Computed values

Compound & Space group & Case & Method & Remark & Result \\
\hline
Mo2RuTe4 & P-1 & (001) surface, 14.1 Å film & HSE06 & - & calculated minimum direct band gap 0.671 eV \\
WMoIrAg & - & (001) slab, about 10 Å thick (on the ordered crystal's own axes), with Ta for the outermost Mo & HSE06 & - & calculated VBM–CBM gap 0.0 eV \\
HgMg$_2$Se$_2$Te & #156 & - & PBEsol & - & calculated VBM–CBM gap 0.3 eV \\
V$_5$Ir & #65 & (010)-oriented surface, 18.7 Å film & r2SCAN+SOC & - & near-Fermi-level density of states (DOS, window half-width ≈ 0.2 eV) 0.897 states/eV per atom \\
FrLiMgTe$_2$ & #119 & - & HSE06 & - & electron effective mass m* 0.20 m0 \\
ScAuAg & #129 & (100)-oriented surface, 7.0 Å film & r2SCAN & - & near-Fermi-level density of states (DOS, window half-width ≈ 0.2 eV) 0.553 states/eV per atom \\
IrNi$_4$ & - & (100) slab, about 8 Å thick ({310} on the underlying cubic axes) & PBEsol & - & calculated VBM–CBM gap 0.0 eV \\
Pb2CdSnTe4 & P4mm & neutral Sn-on-Pb antisite (site 2 of 2), 32-atom cell & r2SCAN & - & near-Fermi-level density of states (DOS, window half-width ≈ 0.4 eV) 0.110 states/eV per atom \\
PtAl$_4$Si & #166 & - & MACE-MPA-0 (machine-learned potential) & - & lowest q = 0 optical phonon frequency ν$_{opt}$ (minus sign if imaginary) 91.93 cm⁻¹ \\
ScCoCuIn & #216 & neutral Cu monovacancy (VCu), 32-atom cell, from the pure elements & r2SCAN & - & E$_f$ 0.8 eV \\
Ca$_3$InN$_3$ & #63 & (001)-oriented surface, 5.0 Å film & vdW-DF-C09 & - & ionization potential (IP) 3.3 eV \\
Ba$_2$AuP & #166 & (11$\bar{2}$0)-oriented surface, 13.9 Å film & HSE06 & - & calculated minimum direct band gap 1.052 eV \\
Ag$_2$GeS$_3$ & #36 & Ga substitutional on Ge (GaGe), 1 in 6 & HSE06 & doubtful: a missing or small moment may come from starting with too little spin, or none & substitution energy E$_{sub}$ 0.0 eV \\
Zr$_3$O & - & (10$\bar{1}$0) slab, about 8 Å thick, with N for the outermost O & PBEsol & - & average distance from each atom to its closest neighbor 2.167 angstrom; height difference Δz between the highest and lowest atoms 6.517 angstrom; minimum distance d$_{min}$ from a substitution site to any atom in the rest of the slab 2.035 angstrom \\
VTeSe$_4$ & #12 & - & r2SCAN+D3(BJ) & - & cell parameter a 12.25 angstrom; unit-cell parameter b 3.655 angstrom; cell length c 6.652 angstrom \\
Y$_2$Mo$_2$O$_7$ & #141 & - & HSE06 & doubtful: the cells may be in different spin or electronic states, so their differences needn't come from the stated change & near-Fermi-level density of states (DOS, window half-width ≈ 0.4 eV) 0.136 states/eV per atom; spin polarisation near the Fermi level 100 % \\
RbPt$_2$Se$_3$ & #166 & neutral Pt monovacancy (VPt) (4-fold site), 24-atom cell & r2SCAN & - & average displacement of first-nearest-neighbor atoms away from the defect site 0.194 angstrom; greatest distance moved by any host atom 0.368 angstrom \\
KInW$_2$O$_8$ & #164 & neutral K self-interstitial (K$_{\mathrm{i}}$), 36-atom cell & PBEsol & doubtful: the moment doesn't fit the electron count, so bands are partly filled on this k-mesh & net spin magnetic moment per cell 0.895 μ_B; maximum site-projected spin moment 0.043 μ_B \\
Fe3Co6Ni4Pd2 & Cm & - & MACE-MPA-0 (machine-learned potential) & - & cell volume per atom 12 Å3/atom \\
BaNiSi & #129 & - & optB88-vdW & - & near-Fermi-level density of states (DOS, window half-width ≈ 0.2 eV) 0.617 states/eV per atom \\
NbMo$_2$ & #139 & (001)-oriented surface, 19.1 Å film & PBEsol & - & workfunction 4.0 eV \\
IrRh & #166 & neutral C interstitial (C$_{\mathrm{i}}$), 32-atom cell, Rh-rich & r2SCAN+D3(BJ)-ATM & doubtful & E$_f$ 1.7 eV \\
LiC$_2$HO$_2$ & #2 & (010)-oriented surface, 14.1 Å film & r2SCAN & - & ionization potential (IP) 6.6 eV \\
Fe5PtPdNi3 & P4mm & - & HSE06 & - & near-Fermi-level density of states (DOS, window half-width ≈ 0.2 eV) 0.380 states/eV per atom; spin polarisation near the Fermi level -41.16 %; maximum site-projected spin moment 3.360 μ_B \\
Rb$_2$CoF$_6$ & #225 & - & r2SCAN & - & maximum site-projected spin moment 3.468 μ_B \\
YCo$_2$BGe & #107 & (100)-oriented surface, 3.7 Å film & PBEsol & - & surface formation energy 2.2 J/m2 \\
Ca$_2$Pd$_3$Al$_4$Ge & #115 & Si substitutional on Al (SiAl) (site 3 of 3), 25% Si & LAK & - & near-Fermi-level density of states (DOS, window half-width ≈ 0.4 eV) 0.421 states/eV per atom \\
HfTa2AlC2 & P63/mmc & - & vdW-DF-cx & - & near-Fermi-level density of states (DOS, window half-width ≈ 0.4 eV) 0.279 states/eV per atom \\
PtZnIn & - & (110) film, about 11 Å thick & LDA & doubtful & near-Fermi-level density of states (DOS, window half-width ≈ 0.2 eV) 0.441 states/eV per atom \\
Pt2Te & P63/mmc & (0001) surface, 13.0 Å film & r2SCAN & - & average distance from each atom to its closest neighbor 2.651 angstrom; slab thickness d between the centres of the outermost atoms 11.59 angstrom; minimum interatomic distance 2.604 angstrom \\
NaLiInGaS$_4$ & #82 & - & HSEsol & doubtful: the cell and its end members may not have kept one structure & alloy formation enthalpy from the I$\bar{4}$ parent compounds Li$_2$InGaS$_4$ and Na$_2$InGaS$_4$ 26.51 meV atom⁻¹ \\
CaWO$_4$ & #141 & - & LAK & - & calculated minimum direct band gap 5.118 eV \\